Simulation summary

Compound & Space group & Case & Theory & Remark & Result \\
\hline
GaGeSe & R-3m & sheet, 1 layer & HSE06+D3 & - & electron affinity (EA) 4.00 eV \\
TaRuCo2 & I4/mmm & - & MACE-MPA-0 (machine-learned potential) & - & min. optical phonon freq. at Γ (imag. as negative) 115.4 cm-1 \\
CoNi4Al5 & C2/m & - & DFT-PBEsol & - & Debye temperature from elastic constants 545.1 K \\
tetragonal Ti$_{4}$RhCo & P4/mmm & - & HISS & - & magnetic moment 0.08 μB per atom \\
tetragonal Ga$_{2}$AlBAs$_{4}$ & P-42m & $\mathrm{B_{As}}^{×}$ defect, relative to the pure elements, supercell of 64 atoms & PBEsol+D3 & doubtful: it includes the strain energy of another functional's geometry & formation enthalpy 2.48 eV \\
tetragonal Pd$_{5}$CuIn$_{4}$ & P4/mmm & - & PET-MAD-S 1.6 (machine-learned potential) & - & modulus of rigidity (Hill average) 26.77 GPa; Young's modulus E in the Hill approximation 74.78 GPa; elastic constant C$_{11}$ 126.9 GPa; elastic constant C$_{12}$ 117.2 GPa; elastic constant C$_{13}$ 114.4 GPa; elastic constant C$_{33}$ 139.8 GPa \\
WTi2VC4 & R-3m & neutral V-on-W antisite, 32-atom cell, from the pure elements & DFT-HSE06 & doubtful: it includes the strain energy of another functional's geometry & formation enthalpy -1.22 eV \\
Pt2AuTe3 & P-3m1 & (0001) surface, 5.1 Å film & DFT-r2SCAN & - & ionization potential 5.12 eV \\
hexagonal ordered ScTe$_{0.5}$S$_{0.5}$ & P6$_{3}$/mmc & - & DFT-r2SCAN & - & E$_{f}$ -1.79 eV atom⁻¹ \\
monoclinic Zr$_{2}$Sn$_{2}$S$_{7}$Se & Pm & $\mathrm{V_{S}}^{×}$ defect (site 5 of 5), 24-atom host supercell & HLE16 & - & calculated largest energy gap near the Fermi level 0.773 eV; calculated energy of the lowest unoccupied state relative to the highest occupied state 0.773 eV \\
monoclinic SrTeO$_{4}$ (strontium tellurate) & P2/c & (0 1 0) facet, 18.1 Å thick film & TASK & - & calculated bandgap 3.38 eV \\
monoclinic TaWMo$_{2}$N$_{4}$ & C2 & $\mathrm{V_{N}}^{×}$ defect (next to 3 Mo, 1 Ta and 2 W), relative to the pure elements, supercell of 24 atoms & PET-OMat-S (machine-learned potential) & - & formation enthalpy 1.15 eV \\
tetragonal Pt$_{5}$Pd & P4/mmm & $\mathrm{Fe_{Pd}}$ defect, on 1 of 4 sublattice sites & DFT-r2SCAN & - & a 2.774 angstrom; c-axis lattice parameter 11.81 angstrom; average bond length at the dopant site (12 nearest neighbors) 2.745 angstrom; lattice volume change on a per-atom basis -0.508 % \\
orthorhombic GaB$_{4}$P$_{5}$ & Imm2 & $\mathrm{V_{P}}^{×}$ defect (next to 2 B and 2 Ga), 30-atom host supercell & DFT (LDA) & - & calculated largest energy gap near the Fermi level 0.708 eV; calculated energy of the lowest unoccupied state relative to the highest occupied state 0.000 eV \\
Hf2Ta2V3C7 & R-3m & Zr substituting for Hf, 16.7% Zr & r2SCAN+SOC & - & mean density of states in a window of roughly ±0.4 eV centred on E$_{F}$ 0.411 states/eV per atom \\
monoclinic AuPO$_{4}$ (gold(III) phosphate) & C2/c & - & DFT-PBEsol & - & a 7.651 angstrom; c-axis lattice parameter 7.631 angstrom; β (conventional cell) 98.80 degrees \\
La2Pd6P & R-3m & (0001) surface, 5.7 Å film & DFT-r2SCAN & - & mean density of states in a window of roughly ±0.2 eV centred on E$_{F}$ 0.486 states/eV per atom \\
trigonal Ca$_{6}$CuPtAu & P312 & - & OFR2 & doubtful: it includes the strain energy of another functional's geometry & E$_{f}$ -0.38 eV atom⁻¹ \\
α-magnesium sesquicarbide & - & (0 0 1) facet, 9.3 Å thick film & AM05 & - & electron affinity (EA) 2.22 eV \\
tetragonal YSc$_{2}$ZrSb$_{2}$ & I4mm & (1 0 0) facet, 8.3 Å thick film & DFT-HSE06 & - & calculated bandgap 0.00 eV \\
La5GaAl2 & I4/mcm & neutral Al vacancy, 32-atom cell & vdW-DF2 & - & mean density of states in a window of roughly ±0.4 eV centred on E$_{F}$ 1.198 states/eV per atom \\
U2Fe2Sn & P4/mbm & In substituting for Sn, 25% In & DFT (LDA) & doubtful: the average over energy may be far from the value at the Fermi level itself, and can even change the other way & mean density of states in a window of roughly ±0.4 eV centred on E$_{F}$ 1.427 states/eV per atom \\
trigonal ZnRe$_{2}$O$_{8}$ (zinc perrhenate) & P-3m1 & nanosheet, thickness of 2 layers & rev-vdW-DF2 & - & cleaving energy 0.34 J/m^2 \\
Ti2Rh6B & Fm-3m & (111) surface, 18.0 Å film & HISS & doubtful: it includes the strain energy of another functional's geometry & specific surface energy 2.59 J/m^2 \\